crystal	space group	system	theory	result
CrAgLiO₄	Imma, no. 74	-	DFT (r2SCAN)	crystallographic density D_x 4.73 g cm⁻³; energy relative to competing phases 42 meV atom⁻¹; cohesive energy E_c 4.37 eV per atom
CoFeSi	Pnma, no. 62	no spin	DFT (r2SCAN)	crystallographic density D_x 7.67 g cm⁻³; cohesive energy E_c 4.80 eV per atom; electronic DOS g(E_F) 0.748 per eV per atom